1. monoclinic MoNb<sub>7</sub>N<sub>8</sub> (#10): DFT (PBE) density of states within about 0.4 eV of the Fermi energy 0.492 states/eV per atom